monoclinic hafnium dioxide (space group P2_1/c), niobium-aluminum pair (Nb_Hf–Al_Hf), charge +1, spin 1/2, about C1 symmetry, nucleus: Nb with 7 O at 1.94 to 2.27 Å, part of the defect, 4.04 Å from the atom with the most spin by HSE06 (remark: transition-metal guests' couplings missed their lab check; a lower, rearranged state exists) -> ⁹³Nb Fermi contact hyperfine coupling a_iso 1.01 MHz, axial part (A∥ − A_iso)/2 of the niobium-93 hyperfine tensor 0.36 MHz